otherwise hydrogen-terminated Si(110) surface, reaction SbH3(g) → SbH2* + H* (dissociative adsorption) at two bonded surface atoms (bare Si and bare Si), periodic surface cell, 1.25 nm² by transition-state theory on HSE06-D3(BJ)//r2SCAN+rVV10 (remark: r2SCAN+rVV10 missed its lab check on barriers) -> base-10 logarithm of the per-site rate (s⁻¹, per free site) of barrier crossing from the gas at 1 Torr and 600 °C 4.4, base-10 logarithm of the per-site rate (s⁻¹, per free site) of barrier crossing from the gas at 1 Torr and 800 °C 4.0, base-10 logarithm of the per-site rate (s⁻¹, per free site) of barrier crossing from the gas at 1 Torr and 1000 °C 3.8, base-10 logarithm of the rate constant (s⁻¹) at 400 °C, with the adsorbed state as the initial state 11.1, base-10 logarithm of the rate constant (s⁻¹) at 600 °C, with the adsorbed state as the initial state 11.3, base-10 logarithm of the rate constant (s⁻¹) at 800 °C, with the adsorbed state as the initial state 11.5